DFT (PBEsol) gives TiSnSe4O12 in P-1 an E_form of -1.37 eV atom⁻¹.